{"formula": "Y2BaS2", "sg": "I4/mmm, No. 139", "xc": "SCAN", "density of states N(E) averaged over approximately EF ± 0.2 eV [states/eV per atom]": 0.806}
{"formula": "ZnYSb", "sg": "P63/mmc, No. 194", "xc": "r2SCAN+SOC", "density of states N(E) averaged over approximately EF ± 0.4 eV [states/eV per atom]": 0.529}
{"formula": "Ga3RhCa4", "sg": "Pmm2, No. 25", "xc": "AM05", "remark": "doubtful: it includes the strain energy of another functional's geometry", "ΔEf [eV per atom]": -0.47}
{"formula": "PdErAs2", "sg": "P4/nmm, No. 129", "xc": "PET-OMat-S (machine-learned potential)", "remark": "not the ground state", "min. optical phonon freq. at Γ (imag. as negative) [1/cm]": 63.42}
{"formula": "Sn3Gd", "sg": "Pm-3m, No. 221", "xc": "DFT-LDA", "remark": "not the ground state", "density of states N(E) averaged over approximately EF ± 0.2 eV [states/eV per atom]": 0.795, "average Fermi velocity [10⁵ m/s]": 4.831, "highest spin moment of any atom [Bohr magnetons]": 6.748}
{"formula": "Zn2HgMgTe4", "sg": "Amm2, No. 38", "case": "-2% biaxial strain parallel to (010)", "xc": "vdW-DF2", "theoretical bandgap energy [eV]": 0.60}
{"formula": "Cs2SiS3", "sg": "C2/m, No. 12", "case": "uniaxial strain ε = +2% along [100]", "xc": "DFT (r2SCAN)", "ΔE vs. the undeformed cell [meV per atom]": 0.870, "stress along the uniaxial loading direction (positive for tension) [GPa]": 0.464}
{"formula": "SnSi6CGe6", "sg": "Cm", "xc": "hybrid DFT (HSE06)", "density of states N(E) averaged over approximately EF ± 0.4 eV [states/eV per atom]": 0.046}
{"formula": "Pb4Ag3AuBa2", "sg": "P-4m2, No. 115", "xc": "DFT (PBEsol)", "ΔEf [eV per atom]": -0.32}
{"formula": "TlH2N", "sg": "P21/m, No. 11", "case": "+1.5% biaxial strain parallel to (001)", "xc": "rev-vdW-DF2", "remark": "doubtful: a label or description may not fit the structure that was computed", "hole effective mass (harmonic mean over directions) [m_e]": 0.825, "ΔE vs. the undeformed cell [meV per atom]": 0.225, "average in-plane stress (tensile positive) [GPa]": 0.444}
{"formula": "Zn2GeO4 (zinc germanate)", "sg": "I-42d, No. 122", "case": "at p = 2.5 GPa", "xc": "HSE06+BSE", "589 nm refractive index with excitonic contributions included": 1.919, "measured": "Zn2GeO4 (hexagonal, R-3) at ambient pressure: refractive index 1.769 (at 589 nm, in the basal plane)"}
{"formula": "Al6InP6Sb", "sg": "R3m, No. 160", "xc": "DFT (r2SCAN)", "mean atomic volume [Å³ per atom]": 22.4}
{"formula": "vacancy-ordered double perovskite Cs2PtCl6", "sg": "Fm-3m", "xc": "WC", "electron effective mass m* [m_e]": 0.87}
{"formula": "PbCo2Mn", "sg": "Fm-3m, No. 225", "xc": "DFT (PBEsol)", "mean atomic volume [Å³ per atom]": 13.6}
{"formula": "Ta5Cr3", "sg": "P4/mmm", "xc": "hybrid DFT (HSE06)", "density of states N(E) averaged over approximately EF ± 0.2 eV [states/eV per atom]": 0.862}
{"formula": "YTaIr2Sb2", "sg": "Pmn21", "xc": "mBEEF", "electron effective mass m* [m_e]": 0.67}